crystal	space group	system	functional	result
nickel (Ni)	Fm-3m, #225	substitutional Si on the Ni site at the 1/2⟨110⟩ edge dislocation, Burgers vector 1/2⟨110⟩, line along ⟨112⟩, glide plane (111), one defect per 8.7 Å of line	RPBE	d_NN(Si) in the bulk 2.50 angstrom; Löwdin partial charge of Si in bulk material -0.64 e; Hirshfeld-projected atomic moment of silicon at a bulk site, away from the dislocation 0.05 μ_B
boron arsenide (BAs)	F-43m, #216	Si_B at the B core of the 30° Shockley partial dislocation, Burgers vector 1/6⟨112⟩, line along ⟨110⟩, glide plane (111), core structure: glide set, with its core atoms paired along the line, one defect per 13.5 Å of line	r2SCAN	d_NN(Si), bulk, q = +1 2.28 angstrom; net charge on the silicon atom from Löwdin population analysis, for the bulk defect with total charge +1 0.28 e